DFT results

r2SCAN+U run on CoMnO2 in Pmc21 finished: density = 4.80 g/cm^3
r2SCAN+rVV10 run on B6As in R-3m finished: density = 3.61 g/cm^3, E_compound − E_competing phases = -177 meV/atom, cohesive energy per atom = 6.05 eV/atom [lab value: density 3.58 g/cm³ (rhombohedral)]